* zinc-blende GaAs [#216], Ga-site Cr, charge 0, spin 3/2, about C3v symmetry, nucleus: As with 4 Ga at 2.45 to 2.46 Å, 6.18 Å from the atom with the most spin, mean of 6 alike: hybrid DFT (HSE06) (remark: the isotropic part lacks core polarization; in a test radical the isotropic part was over 25% off the all-electron value) isotropic hyperfine coupling to arsenic-75 -1.83 MHz, ⁷⁵As dipolar hyperfine coupling A_dip (A∥ = A_iso + 2A_dip) -2.32 MHz